First-principles data

Within HSE06 ΔSCF on r2SCAN geometries, an O atom (neighbours Zn at 1.91 Å (which has 4 O), Zn at 1.96 Å (4 O), Zn at 2.02 Å (4 O), Zn at 2.02 Å (3 O); 2.6 Å from the defect) at an O vacancy holding one H (charge -1; as H on metal; the missing O was bonded to 4 Zn; nearest metals Zn at 1.7 Å, Zn at 1.8 Å, Zn at 1.9 Å, Zn at 2.1 Å and Zn at 3.2 Å) in amorphous In-Zn oxide (In:Zn = 1:5) (remark: not checked against measurements; a learned potential made the glass; it may ionize in a larger cell; metals trap two of the electrons, and in HSE06 such forms are almost never as stable as charge +1; without the cell's charged background, about 0.2 eV higher per unit of positive charge) is found to have an O 1s XPS binding energy shift vs. the mean over O atoms in the defect-free film of -0.15 eV.